- Si(100)-p(2×2) (clean, buckled dimers), surface Si atom (bonded to 3 Si, and to S of the adsorbate; 0.5 Å below the adsorbate-free surface's top heavy atom) beside intact adsorbed BuSH, coverage 0.85 × 10¹⁴ cm⁻²: r²SCAN+rVV10 minimum Si–Si bond length 2.36 Å, longest Si–Si bond length 2.42 Å, Si–S(ads) bond length 2.32 Å